Calculated properties

Q: What does PBE+D3(BJ) give for MoWNb2S8 in Pmm2 (under uniaxial strain of +3% in the [100] direction)?
A: The cell volume per atom is 18.4 Å^3/atom.